Within DFT (r2SCAN), C54 TiSi2 with P substituted on Si sites at the (131) twin boundary (solute coverage of one atom per 0.73 nm², a < b < c setting) (remark: not checked against measurements) is found to have a minimum segregation energy over all sites, relative to a substitutional site in bulk TiSi2 (negative if bound) of -0.10 eV.